[LAK ΔSCF on r2SCAN geometries] non-crystalline In–Ga–Zn oxide with [In]:[Ga]:[Zn] = 1:1:4, In atom (with a share of the trapped electrons; neighbours O at 2.14, 2.17, 2.22 and 2.24 Å; nearest metal In at 2.90 Å; 4.18 Å from the defect) at interstitial H (charge -1; as a hydroxyl; nearest metals Zn at 2.2 Å, Zn at 2.7 Å, In at 2.7 Å, Zn at 2.7 Å and Zn at 2.8 Å) (remark: not checked against measurements; a learned potential made the glass; it may ionize in a larger cell; metals trap two of the electrons, and in HSE06 such forms are almost never as stable as charge +1; without the cell's charged background, about 0.2 eV higher per unit of positive charge): core-level In 3d binding-energy shift (relative to its element's mean in the defect-free film) = -0.70 eV
[HSE06 ΔSCF on r2SCAN geometries] amorphous InGaZnO₄ (a-InGaZnO₄), In atom (with a share of the trapped electrons; neighbours O at 2.09, 2.19, 2.24, 2.42 and 2.45 Å; nearest metal Zn at 2.76 Å; 4.7 Å from the defect) at interstitial H (charge -1; as a hydroxyl; nearest metals Zn at 2.4 Å, Ga at 2.5 Å, Ga at 2.7 Å, Zn at 2.9 Å and Zn at 2.9 Å) (remark: not checked against measurements; a learned potential made the glass; it may ionize in a larger cell; metals trap two of the electrons, and in HSE06 such forms are almost never as stable as charge +1; without the cell's charged background, about 0.2 eV higher per unit of positive charge): core-level In 3d binding-energy shift (relative to its element's mean in the defect-free film) = -0.87 eV
[r2SCAN ΔSCF] amorphous InZnO_x (In/Zn = 1/2), In atom (with a share of the trapped electrons; neighbours O at 2.18, 2.20, 2.26 and 2.36 Å; nearest metal Zn at 2.68 Å; 3.21 Å from the defect) at interstitial H (charge -1; as a hydroxyl; nearest metals Zn at 2.5 Å, Zn at 2.5 Å, Zn at 2.7 Å, In at 2.9 Å and Zn at 3.1 Å) (remark: not checked against measurements; a learned potential made the glass; it may ionize in a larger cell; metals trap two of the electrons, and in HSE06 such forms are almost never as stable as charge +1; includes a lasting rearrangement of the glass; without the cell's charged background, about 0.2 eV higher per unit of positive charge): core-level In 3d binding-energy shift (relative to its element's mean in the defect-free film) = -0.26 eV
[HSE06 ΔSCF on r2SCAN geometries] amorphous InGaO_x (In/Ga = 1/1), In atom (with a share of the trapped electrons; neighbours O at 2.14, 2.16, 2.30, 2.31 and 2.38 Å; nearest metal In at 3.02 Å; 3.11 Å from the defect) at interstitial H (charge -1; as a hydroxyl; nearest metals Ga at 2.4 Å, Ga at 2.4 Å, Ga at 2.6 Å, In at 2.9 Å and In at 3.1 Å) (remark: not checked against measurements; a learned potential made the glass; it may ionize in a larger cell; metals trap two of the electrons, and in HSE06 such forms are almost never as stable as charge +1; includes a lasting rearrangement of the glass; without the cell's charged background, about 0.2 eV higher per unit of positive charge): core-level In 3d binding-energy shift (relative to its element's mean in the defect-free film) = -0.14 eV
[PBEsol ΔSCF on HSE06 geometries] amorphous HfO2 on amorphous InGa3Zn2O8, In atom (bonded to 3 O at 2.11 to 2.24 Å and 1 Zn at 2.76 Å; 1.6 Å from the defect's centre; 1.4 Å into the amorphous InGa3Zn2O8 from the interface) at an O vacancy (charge 0; 2.5 Å into the amorphous InGa3Zn2O8 from the interface) in a stack (remark: atoms' shifts narrowly missed their lab check; one small model of the interface): core-level In 3d binding-energy shift (relative to the mean line inside the amorphous InGa3Zn2O8 without the defect) = -0.13 eV, initial-state part of the In 3d shift (relative to the mean line inside the amorphous InGa3Zn2O8 without the defect) = 0.39 eV, final-state (screening) part of the In 3d shift (relative to the mean line inside the amorphous InGa3Zn2O8 without the defect) = -0.52 eV
[r2SCAN ΔSCF] amorphous In2O3, In atom (neighbours O at 2.08, 2.11, 2.11, 2.15 and 2.21 Å; nearest metal In at 3.12 Å; 2.4 Å from the defect) at interstitial H (charge +1; as a hydroxyl; nearest metals In at 2.4 Å, In at 2.4 Å, In at 2.8 Å, In at 2.9 Å and In at 3.3 Å) (remark: not checked against measurements; a learned potential made the glass; without the cell's charged background, about 0.2 eV higher per unit of positive charge): core-level In 3d binding-energy shift (relative to its element's mean in the defect-free film) = 0.11 eV
[LAK ΔSCF on r2SCAN geometries] amorphous InZnO_x (In/Zn = 5/1), random atom, defectless (remark: not checked against measurements; a learned potential made the glass): core-level In 3d binding-energy shift (relative to its element's mean in the defect-free film, mean over 4 sites) = 0.10 eV, core-level In 3d binding-energy shift (relative to its element's mean in the defect-free film, lowest of 4 sites) = 0.00 eV, core-level In 3d binding-energy shift (relative to its element's mean in the defect-free film, highest of 4 sites) = 0.33 eV, scatter (1σ) of the core-level In 3d binding-energy shift (over 4 sites) = 0.16 eV, core-level O 1s binding-energy shift (relative to its element's mean in the defect-free film, mean over 16 sites) = 0.04 eV, core-level O 1s binding-energy shift (relative to its element's mean in the defect-free film, lowest of 16 sites) = -0.66 eV
[LAK ΔSCF on r2SCAN geometries] non-crystalline In–Ga–Zn oxide with [In]:[Ga]:[Zn] = 1:3:2, In atom (with a share of the trapped electrons; neighbours O at 2.10, 2.22, 2.30 and 2.49 Å; nearest metal Ga at 2.65 Å; 3.44 Å from the defect) at interstitial H (charge -1; as a hydroxyl; nearest metals Ga at 2.4 Å, Zn at 2.5 Å, Zn at 2.5 Å, Zn at 2.7 Å and Ga at 2.7 Å) (remark: not checked against measurements; a learned potential made the glass; metals trap two of the electrons, and in HSE06 such forms are almost never as stable as charge +1; includes a lasting rearrangement of the glass; without the cell's charged background, about 0.2 eV higher per unit of positive charge): core-level In 3d binding-energy shift (relative to its element's mean in the defect-free film) = -0.33 eV
[HSE06 ΔSCF] amorphous Al2O3 on amorphous In3GaZn2O8, In atom (bonded to 5 O at 2.05 to 2.18 Å; 2.5 Å from the defect's centre; 5.0 Å into the amorphous In3GaZn2O8 from the interface) at an O vacancy with added F (charge +1; 2.6 Å into the amorphous In3GaZn2O8 from the interface) in a stack (remark: atoms' shifts narrowly missed their lab check; one small model of the interface): core-level In 3d binding-energy shift (relative to the same atom without the defect) = 0.46 eV
[PBEsol ΔSCF on HSE06 geometries] amorphous HfO₂ on an amorphous In₃GaZn₂O₈ substrate, In atom (bonded to 7 O at 2.08 to 2.48 Å; 4.8 Å into the amorphous In3GaZn2O8 from the interface) in a stack (remark: atoms' shifts narrowly missed their lab check; one small model of the interface): core-level In 3d binding-energy shift (relative to the mean line inside the amorphous In3GaZn2O8) = -0.35 eV, initial-state part of the In 3d shift (relative to the mean line inside the amorphous In3GaZn2O8) = -0.35 eV, final-state (screening) part of the In 3d shift (relative to the mean line inside the amorphous In3GaZn2O8) = 0.00 eV
[HSE06 ΔSCF on r2SCAN geometries] amorphous In-Ga-Zn oxide (In:Ga:Zn = 10:1:1), In atom (neighbours O at 2.01, 2.04 and 2.07 Å; H at 1.77 Å; nearest metal Ga at 3.32 Å; 1.77 Å from the defect) at an O vacancy holding two H (charge +2; as one H on metal and a hydroxyl; the missing O was bonded to 3 In; nearest metals In at 1.8 Å, In at 2.3 Å, In at 2.3 Å, In at 3.2 Å and In at 3.6 Å) (remark: not checked against measurements; a learned potential made the glass; without the cell's charged background, about 0.2 eV higher per unit of positive charge): core-level In 3d binding-energy shift (relative to its element's mean in the defect-free film) = 0.69 eV
[HSE06 ΔSCF on r2SCAN geometries] non-crystalline In–Ga–Zn oxide with [In]:[Ga]:[Zn] = 2:1:2, In atom (neighbours O at 2.12, 2.14, 2.20 and 2.38 Å; H at 1.74 Å; nearest metal Zn at 3.10 Å; 1.74 Å from the defect) at an O vacancy holding one H (charge -1; as H on metal; the missing O was bonded to 3 In; nearest metals In at 2.1 Å, In at 2.1 Å, In at 2.2 Å, Ga at 3.3 Å and In at 3.3 Å) (remark: not checked against measurements; a learned potential made the glass; metals trap two of the electrons, and in HSE06 such forms are almost never as stable as charge +1; without the cell's charged background, about 0.2 eV higher per unit of positive charge): core-level In 3d binding-energy shift (relative to its element's mean in the defect-free film) = -0.12 eV
[r2SCAN ΔSCF] amorphous InGaO_x (In/Ga = 1/2), In atom (neighbours O at 2.01, 2.09, 2.20, 2.23 and 2.26 Å; nearest metal Ga at 3.04 Å), defect-free, melt-quenched sample 2 (remark: not checked against measurements; a learned potential made the glass): core-level In 3d binding-energy shift (relative to its element's mean in the defect-free film) = 0.36 eV
[r2SCAN ΔSCF] non-crystalline In–Ga–Zn oxide with [In]:[Ga]:[Zn] = 2:2:1, In atom (with a share of the trapped electrons; neighbours O at 2.15, 2.19, 2.20 and 2.20 Å; nearest metal Ga at 2.57 Å; 2.91 Å from the defect) at interstitial H (charge -1; as a hydroxyl; nearest metals Ga at 2.3 Å, In at 2.7 Å, Ga at 2.9 Å, In at 2.9 Å and Ga at 2.9 Å) (remark: not checked against measurements; a learned potential made the glass; metals trap two of the electrons, and in HSE06 such forms are almost never as stable as charge +1; without the cell's charged background, about 0.2 eV higher per unit of positive charge): core-level In 3d binding-energy shift (relative to its element's mean in the defect-free film) = -0.35 eV
[HSE06 ΔSCF on r2SCAN geometries] InP (indium phosphide), Si-on-P substitution (Si_{P}), charge -1, atom: In with 1 Si at 2.53 Å and 3 P at 2.58 Å, 2.5 Å from the defect (remark: such values missed their lab check, which had only other elements; one k-point can split like atoms by about 0.3 eV): core-level In 3d binding-energy shift (relative to the perfect crystal) = -0.63 eV
[LAK ΔSCF on r2SCAN geometries] amorphous In-Ga-Zn oxide (In:Ga:Zn = 3:1:2), In atom (neighbours O at 2.11, 2.11, 2.13, 2.13 and 2.28 Å; nearest metal Zn at 3.02 Å), defect-free, quenched sample 4 (remark: not checked against measurements; a learned potential made the glass): core-level In 3d binding-energy shift (relative to its element's mean in the defect-free film) = 0.31 eV